formula	case	functional	remark	Hirshfeld moment on Pd [μB]	N↑ − N↓ [μB]
free-standing monolayer 1H-MoS$_{2}$ at 6% biaxial tension with two S vacancies, one in each face and as close as possible, plus one adsorbed Pd atom	at the saddle point for penetration through the sheet	r²SCAN+rVV10	the spin state depends on the k-mesh	0.00	0
single palladium atom on free-standing graphene with a divacancy whose 4 rim atoms alternate N, O, N, ...	at the saddle point for penetration through the sheet	r²SCAN+rVV10	the spin state depends on the k-mesh	0.73	1